Calculated properties

Within BEEF-vdW, Pd3Tl2SeS (R3m) is found to have a formation energy from the elements of -0.3 eV atom⁻¹.
Within hybrid DFT (HSE06), CdSnBi2 (P4/mmm) (remark: doubtful: it includes the strain energy of another functional's geometry) is found to have a formation energy from the elements of 0.1 eV atom⁻¹.
CaGe2Te3 (Immm) was studied in DFT (r2SCAN), where its formation energy from the elements equals -0.6 eV atom⁻¹.
Within BEEF-vdW, CrCu3 (Pm-3m) (remark: not the ground state) is found to have a formation energy from the elements of 0.2 eV atom⁻¹.
Within DFT (PBEsol), CaCu5-type LaCo5 (P6/mmm) is found to have a formation energy from the elements of 0.0 eV atom⁻¹.
Within MACE-MPA-0 (machine-learned potential), InAl5PSb5 (P3m1) is found to have a formation energy from the elements of -0.2 eV atom⁻¹.
Within DFT (r2SCAN), Fe3As (P63/mmc) is found to have a formation energy from the elements of 0.0 eV atom⁻¹.
Within revTPSS, Zr5AlC2 (P-6m2) (remark: doubtful: it includes the strain energy of another functional's geometry) is found to have a formation energy from the elements of -0.6 eV atom⁻¹.
Within DFT (PBEsol), NbW4Co5 (P4/mmm) is found to have a formation energy from the elements of 0.2 eV atom⁻¹.
Within DFT (r2SCAN), Cs4SnO4 (C2/m) is found to have a formation energy from the elements of -1.4 eV atom⁻¹.
MoCr4Zn (F-43m) was studied in hybrid DFT (HSE06), where its formation energy from the elements equals 0.9 eV atom⁻¹.
Within DFT (PBEsol), TaCoNiAl5 (Pmm2) is found to have a formation energy from the elements of -0.3 eV atom⁻¹.
ordered Mg0.25Hg0.75Se0.25Te0.75 (R3m) was studied in PET-MAD-S 1.6+D3(BJ) (machine-learned potential), where its formation energy from the elements equals -0.5 eV atom⁻¹.
As4SO7 (P-1) was studied in rev-vdW-DF2, where its formation energy from the elements equals -1.1 eV atom⁻¹.
SrCuSi2 (Cmcm) was studied in SevenNet-0 (machine-learned potential), where its formation energy from the elements equals -0.4 eV atom⁻¹.
Within DFT (r2SCAN), Be2Zn3Te5 (R3m) is found to have a formation energy from the elements of -0.5 eV atom⁻¹.
KInTe (Cmcm) was studied in DFT (PBEsol), where its formation energy from the elements equals -0.6 eV atom⁻¹.
Within PET-OMat-S (machine-learned potential), La2PdPtGe2N2 (P-4m2) is found to have a formation energy from the elements of -1.0 eV atom⁻¹.
MoCo7 (Pmmm) was studied in SevenNet-0 (machine-learned potential), where its formation energy from the elements equals 0.0 eV atom⁻¹.
Within DFT (LDA), Hf4CdC2As (P-6m2) is found to have a formation energy from the elements of -0.8 eV atom⁻¹.
Within OFR2, Au2CuSn (P4/mmm) is found to have a formation energy from the elements of 0.0 eV atom⁻¹.
Within r2SCAN+SOC, Ru7Sn3 (C2/m) (remark: doubtful: it includes the strain energy of another functional's geometry) is found to have a formation energy from the elements of 0.2 eV atom⁻¹.
Within DFT (r2SCAN), TiNbC2 (P4/mmm) is found to have a formation energy from the elements of -0.9 eV atom⁻¹.
TlPtF3 (Pm-3m) was studied in DFT (r2SCAN), where its formation energy from the elements equals -1.3 eV atom⁻¹.